{"compound": "HfZrSbAs", "space_group": "P6₃mc", "system": "121Sb Mössbauer spectrum", "method": "DFT (r2SCAN)", "isomer shift at Sb nuclei (InSb standard) [mm/s]": 1.58, "eQV_zz(Sb) [mm/s]": 1.44, "Vzz(Sb) [×10²¹ V/m²]": -3.28, "Sb quadrupolar asymmetry parameter ηQ": 0.00}
{"compound": "NiPd2Sb2", "space_group": "Ibam", "system": "121Sb Mössbauer spectrum", "method": "DFT (r2SCAN)", "isomer shift at Sb nuclei (InSb standard) [mm/s]": -0.24, "eQV_zz(Sb) [mm/s]": 3.04, "Vzz(Sb) [×10²¹ V/m²]": -6.92, "Sb quadrupolar asymmetry parameter ηQ": 0.64}
{"compound": "Gd2MnSbO7", "space_group": "Imma", "system": "121Sb Mössbauer spectrum", "method": "DFT (r2SCAN)", "isomer shift at Sb nuclei (InSb standard) [mm/s]": 7.76, "eQV_zz(Sb) [mm/s]": -6.54, "Vzz(Sb) [×10²¹ V/m²]": 14.9, "Sb quadrupolar asymmetry parameter ηQ": 0.34}
{"compound": "Yb4Ru7Sb6", "space_group": "Im-3m", "system": "121Sb Mössbauer spectrum", "method": "DFT (r2SCAN)", "isomer shift at Sb nuclei (InSb standard) [mm/s]": 2.10, "eQV_zz(Sb) [mm/s]": -0.55, "Vzz(Sb) [×10²¹ V/m²]": 1.26, "Sb quadrupolar asymmetry parameter ηQ": 0.00}
{"compound": "La₄Sb₂AsN₂", "space_group": "C2/m", "system": "121Sb Mössbauer spectrum", "method": "r2SCAN+rVV10", "isomer shift at Sb nuclei (InSb standard) [mm/s]": -0.17, "eQV_zz(Sb) [mm/s]": -12.79, "Vzz(Sb) [×10²¹ V/m²]": 29.2, "Sb quadrupolar asymmetry parameter ηQ": 0.82}
{"compound": "VSbF₅", "space_group": "C2/c", "system": "121Sb Mössbauer spectrum", "method": "DFT (r2SCAN)", "isomer shift at Sb nuclei (InSb standard) [mm/s]": -7.41, "eQV_zz(Sb) [mm/s]": 9.98, "Vzz(Sb) [×10²¹ V/m²]": -22.8, "Sb quadrupolar asymmetry parameter ηQ": 0.70}
{"compound": "CrSbSe₃ (chromium antimony triselenide)", "space_group": "P2₁/m", "system": "121Sb Mössbauer spectrum", "method": "r2SCAN+rVV10", "isomer shift at Sb nuclei (InSb standard) [mm/s]": -5.76, "eQV_zz(Sb) [mm/s]": 5.28, "Vzz(Sb) [×10²¹ V/m²]": -12.1, "Sb quadrupolar asymmetry parameter ηQ": 0.27}
{"compound": "TlMgSbTe₃", "space_group": "P2₁/m", "system": "121Sb Mössbauer spectrum", "method": "r2SCAN+rVV10", "isomer shift at Sb nuclei (InSb standard) [mm/s]": -6.49, "eQV_zz(Sb) [mm/s]": 2.13, "Vzz(Sb) [×10²¹ V/m²]": -4.86, "Sb quadrupolar asymmetry parameter ηQ": 0.41}
{"compound": "MgAg₆Sb", "space_group": "P4/mmm", "system": "121Sb Mössbauer spectrum", "method": "DFT (r2SCAN)", "isomer shift at Sb nuclei (InSb standard) [mm/s]": -1.35, "eQV_zz(Sb) [mm/s]": 5.90, "Vzz(Sb) [×10²¹ V/m²]": -13.5, "Sb quadrupolar asymmetry parameter ηQ": 0.00}
{"compound": "trirutile nickel antimonate", "system": "121Sb Mössbauer spectrum", "method": "DFT (r2SCAN)", "isomer shift at Sb nuclei (InSb standard) [mm/s]": 8.14, "eQV_zz(Sb) [mm/s]": 1.98, "Vzz(Sb) [×10²¹ V/m²]": -4.51, "Sb quadrupolar asymmetry parameter ηQ": 0.20}
{"compound": "SrNi4Sb2", "space_group": "R-3m", "system": "121Sb Mössbauer spectrum", "method": "DFT (r2SCAN)", "isomer shift at Sb nuclei (InSb standard) [mm/s]": 2.06, "eQV_zz(Sb) [mm/s]": 4.11, "Vzz(Sb) [×10²¹ V/m²]": -9.36, "Sb quadrupolar asymmetry parameter ηQ": 0.00}
{"compound": "NaLi₂SbBr₆", "space_group": "R3", "system": "121Sb Mössbauer spectrum", "method": "r2SCAN+rVV10", "isomer shift at Sb nuclei (InSb standard) [mm/s]": -9.67, "eQV_zz(Sb) [mm/s]": 0.57, "Vzz(Sb) [×10²¹ V/m²]": -1.30, "Sb quadrupolar asymmetry parameter ηQ": 0.00}